First-principles data

TaNbC (P2/m), P<sub>C</sub> center (next to 4 Nb and 2 Ta), 1/8 substitution
functional: vdW-DF-cx
near-Fermi-level density of states (DOS, window half-width ≈ 0.4 eV): 0.416 states/eV per atom

W<sub>2</sub>MoCrN<sub>4</sub> (Cm)
functional: PBEsol
near-Fermi-level density of states (DOS, window half-width ≈ 0.4 eV): 0.574 states/eV per atom
DOS spin polarization near E<sub>F</sub>: 15.24 %
highest spin moment of any atom: 1.043 Bohr magnetons

FeNiB<sub>2</sub> (I-4m2), neutral V<sub>B</sub> center (site 2 of 2), supercell of 32 atoms
functional: PBEsol
near-Fermi-level density of states (DOS, window half-width ≈ 0.4 eV): 0.498 states/eV per atom
DOS spin polarization near E<sub>F</sub>: -35.76 %
total spin magnetic moment of the cell: 9.573 Bohr magnetons
highest spin moment of any atom: 1.628 Bohr magnetons

CaCu<sub>2</sub>O<sub>3</sub> (Pmmn), neutral V<sub>Cu</sub> center, supercell of 24 atoms
functional: LDA
remark: doubtful: the average over energy may be far from the value at the Fermi level itself, and can even change the other way
near-Fermi-level density of states (DOS, window half-width ≈ 0.4 eV): 0.296 states/eV per atom

CsOs<sub>2</sub>O<sub>6</sub> (I4<sub>1</sub>/amd), neutral V<sub>O</sub> center, supercell of 36 atoms
functional: r2SCAN
remark: doubtful: the average over energy may be far from the value at the Fermi level itself, and can even change the other way
near-Fermi-level density of states (DOS, window half-width ≈ 0.4 eV): 0.524 states/eV per atom

B2 thorium monophosphide
functional: r2SCAN
near-Fermi-level density of states (DOS, window half-width ≈ 0.4 eV): 0.660 states/eV per atom
arithmetic mean of the Voigt and Reuss shear moduli: 39.73 GPa
VRH Young's modulus: 106.3 GPa
C<sub>11</sub>: 197.0 GPa
C<sub>12</sub>: 65.86 GPa
C<sub>44</sub>: 28.07 GPa

PtFe (C2/m)
functional: PBE
near-Fermi-level density of states (DOS, window half-width ≈ 0.4 eV): 0.918 states/eV per atom
DOS spin polarization near E<sub>F</sub>: -55.78 %
highest spin moment of any atom: 2.923 Bohr magnetons
experiment: PtFe (chemically ordered): ordered moment 2.8 μB (for Fe, neutron diffraction)

MoAl<sub>5</sub> (P-1), Cd<sub>Al</sub> center (next to 9 Al and 3 Mo), 1/30 substitution
functional: PBE
near-Fermi-level density of states (DOS, window half-width ≈ 0.4 eV): 0.226 states/eV per atom

Li<sub>5</sub>Al<sub>4</sub> (P-3m1)
functional: PBE
near-Fermi-level density of states (DOS, window half-width ≈ 0.4 eV): 0.164 states/eV per atom

A15 V<sub>3</sub>Ge, neutral Vac<sub>Ge</sub> center, supercell of 32 atoms
functional: RPBE
remark: doubtful: the average over energy may be far from the value at the Fermi level itself, and can even change the other way
near-Fermi-level density of states (DOS, window half-width ≈ 0.4 eV): 1.259 states/eV per atom

CuPt-type PtAg
functional: LAK
near-Fermi-level density of states (DOS, window half-width ≈ 0.4 eV): 0.375 states/eV per atom

SbIn<sub>2</sub>Bi<sub>3</sub> (P-6m2), Ge<sub>In</sub> center, 1/8 substitution
functional: PBE
near-Fermi-level density of states (DOS, window half-width ≈ 0.4 eV): 0.577 states/eV per atom

TaNb<sub>3</sub>PN<sub>3</sub> (Pm)
functional: r2SCAN+rVV10
remark: doubtful: the average over energy may be far from the value at the Fermi level itself, and can even change the other way
near-Fermi-level density of states (DOS, window half-width ≈ 0.4 eV): 0.123 states/eV per atom

ThGa<sub>2</sub> (P6/mmm), Y<sub>Th</sub> center, 1/8 substitution
functional: PBEsol
remark: doubtful
near-Fermi-level density of states (DOS, window half-width ≈ 0.4 eV): 0.293 states/eV per atom

TaMoS<sub>4</sub> (P-6m2), ε<sub>biaxial</sub> = -1.2%, strain plane (0001)
functional: r2SCAN
remark: doubtful
near-Fermi-level density of states (DOS, window half-width ≈ 0.4 eV): 0.313 states/eV per atom

Ta2NbC3 (P-6m2)
functional: r2SCAN
near-Fermi-level density of states (DOS, window half-width ≈ 0.4 eV): 0.416 states/eV per atom